Calculated properties

1. a 5-atom Re cluster on α-cristobalite SiO2(101) with 2.4 OSiMe3 and 2.4 OH per nm²: r2SCAN+rVV10 (remark: this method missed its lab check; reactions weren't searched for, so a lower one may exist) energy of the configuration with broken surface bonds relative to the lowest-energy intact one -3.49 eV